First-principles data

## Ba2NiZn (space group R3m), (11-20) surface plane, film 8.7 angstroms in thickness
WC results
DOS near EF (about ±0.2 eV): 0.566 states/eV per atom

## Ba3SSe2 (space group C2/c), neutral Se_{i} center, 36 atoms per supercell
r2SCAN results
maximum displacement of a host atom from its unrelaxed position: 0.986 Å

## Hg2Te7Zn5 (space group R3m), neutral Te_{i} center, 42 atoms per supercell
HSE06 results
calculated largest Eg near the Fermi energy: 0.560 eV
calculated HOMO-LUMO energy gap ΔEHL: 0.560 eV

## MoNb3Ru (space group Cmcm)
PBEsol results
lowest zone-center optical phonon frequency (negative if imaginary): 119.4 1/cm

## ordered Sr0.75Ca0.25FeO3 (space group Amm2), K_{Sr} center (site 3 of 3), substituted fraction x = 1/6
OFR2 results
remark: doubtful: it includes the strain energy of another functional's geometry
ΔE_sub: 4.06 eV

## CuGeNO (space group Pmc21), (010) surface, 20.2 Å film
HSE06 results
ionization potential (IP): 6.18 eV

## MoRhZr2 (space group Fm-3m), (110) surface plane, film 6.9 angstroms in thickness
rev-vdW-DF2 results
remark: doubtful: it includes the strain energy of another functional's geometry
surface energy γ: 2.34 J/m²

## TiS (titanium monosulfide) (space group P-6m2), P_{S} center, substituted fraction x = 1/27
r2SCAN results
DOS near EF (about ±0.4 eV): 0.330 states/eV per atom

## LaPTe, (010)-oriented film, thickness ≈ 8 Å, indices referred to the ordered cell, Se substituted for the outermost Te
PBEsol results
ionization potential (IP): 4.08 eV

## O3PdRa (space group P6_3mc), Co_{Pd} center, substituted fraction x = 1/6
r2SCAN results
remark: doubtful
net spin magnetization integrated over the cell: 5 μ_B
maximum spin magnetic moment on a single atom: 3.138 μ_B

## Heusler AlNi2V, (110) surface plane, film 8.1 angstroms in thickness
PBEsol results
DOS near EF (about ±0.2 eV): 1.015 states/eV per atom

## ordered SnS1.5Se0.5 (space group C2/m), isolated sheet, 2 monolayers
r2SCAN+D3(BJ) results
calculated energy gap: 1.34 eV